First-principles data

According to optB88-vdW, the (001) TiTaB₃ surface (space group Cmcm) (6.1 Å film) has a DOS near E_F (about ±0.2 eV) of 0.424 states/eV per atom.

At the r²SCAN level, the (001) surface of VW5Mo6 (space group Immm) (19.9 Å film) shows a surface energy of 3.3 J/m².